Calculated properties

We ran r2SCAN on β-GaSe and found that its electron effective mass is 0.18 m0. Experiment gives it an electron mass of 1.6 m_e (hexagonal, along c).

We ran r2SCAN on Nb2Se [C2/m] and found that its computed Eg is 0.00 eV.